Calculated properties

La at the Cu Σ3 (111)[1-10] symmetric tilt GB (fcc) (A = 0.66 nm² per solute) was studied in r2SCAN (remark: this method missed its lab check), where its E$_{seg}$,min (from a bulk Cu substitutional site, negative if bound) equals 0.16 eV.